BaV2CoO8(11-20) surface (#147), 7.7 Å thin film
functional: HISS
valence band maximum below the vacuum level: 8.47 eV

ordered MoSe1.5S0.5 (#2)
functional: OFR2
theoretical VBM–CBM gap: 0.00 eV

MgNiO2 (#47)
functional: r2SCAN+rVV10
theoretical maximum bandgap in the neighbourhood of the Fermi energy: 2.455 eV
theoretical occupied-unoccupied gap: 2.455 eV

Pd2SnTe3Se3 (#8), neutral vacant tellurium site (5-fold site), 27-site supercell
functional: r²SCAN
near-Fermi-level density of states (DOS, window half-width ≈ 0.4 eV): 0.452 states/eV per atom

RbAg3Se2(100) surface (#12), 15.0 Å thin film
functional: r2SCAN+SOC
remark: doubtful: it includes the strain energy of another functional's geometry
E_surf: 0.48 J m⁻²

MgNi4P2 (#166)
functional: SOGGA
near-Fermi-level density of states (DOS, window half-width ≈ 0.2 eV): 0.561 states/eV per atom

HfZr2Rh2NiAl3(010) surface (#38), 18.2 Å thin film
functional: r²SCAN
average distance from each atom to its closest neighbor: 2.585 angstrom
geometric slab thickness excluding atomic radii: 16.65 angstrom
smallest interatomic separation: 2.439 angstrom

Ca2Pd4InSn, (10-10) film, about 8 Å thick, with Mg for the outermost Ca
functional: r²SCAN
workfunction: 3.92 eV

HfZrO (#156)
functional: SevenNet-0 (machine-learned potential)
formation energy from the elements: -1.82 eV/atom

Ta4VMo (#139)
functional: HSE
average volume per atom: 16.8 Å3/atom

Hf3Si, (111)-oriented film, t ≈ 7 Å, outermost Hf atoms replaced with Ti
functional: HSE
theoretical VBM–CBM gap: 0.00 eV

TaTi5C4Si2 (#164), neutral vacant silicon site, relative to the pure elements, supercell of 48 atoms
functional: GGA-PBEsol
E_f: 2.46 eV